Formula, System, Functional, Remark, "log10 of the equilibrium fractional coverage by the intact molecule at 250 °C, ignoring reactions"
"Ru(0001)-(2×2)-O (0.25 ML, hcp sites)", "bis(ethylcyclopentadienyl)ruthenium adsorbed on a full inhibitor layer of aniline (bound by aniline → C6H6N* + ½ H2; 4.0 per nm²), less one molecule per cell,, A = 1.76 nm², P = 10 Pa", transition-state theory on rev-vdW-DF2//r2SCAN+rVV10, not checked against measurements; with estimated vibrations, -9.0
"methyl-terminated amorphous SiO₂ with residual OH (2.8 Si-CH₃ and 1.4 OH per nm²), a model of SiOCH", "bis(N,N'-diisopropylacetamidinato)cobalt adsorbed on a full inhibitor layer of (dimethylamino)trimethylsilane (bound by SiMe3(NMe2) + H* → SiC3H9* + C2H7N; 0.7 per nm²), A = 1.45 nm², P = 10 Pa", transition-state theory on rev-vdW-DF2//r2SCAN+rVV10, not checked against measurements; one patch of a glass that a learned potential made; the slab may have a lower form; with estimated vibrations, -9.8
"disordered RuO2 layer on Ru(0001), with 3.8 OH per nm² (a model of ruthenium's native oxide)", "HfCl4 adsorbed on a full inhibitor layer of pyridine (bound by pyridine → pyridine*; 1.9 per nm²), less one molecule per cell,, 1.57 nm² cell, gas at 10 Pa", transition-state theory on r2SCAN+rVV10, not checked against measurements; a better pose may have been missed; one patch of a glass that a learned potential made; with estimated vibrations, 0.0
bare W(110) slab, "tetrakis(dimethylamido)zirconium adsorbed on a full inhibitor layer of butanethiol (bound by BuSH → C4H9S* + ½ H2; 6.1 per nm²), less one molecule per cell,, A = 1.48 nm², P = 10 Pa", transition-state theory on r2SCAN+rVV10, not checked against measurements; the reference layer relaxed to a lower form; with estimated vibrations, -9.2